Calculations on the (011) surface of LaYTe3 (space group Cmcm) (ending in Te over Te and Te, from the bulk band edges) with r2SCAN+rVV10 yield an electron affinity of 5.1 eV.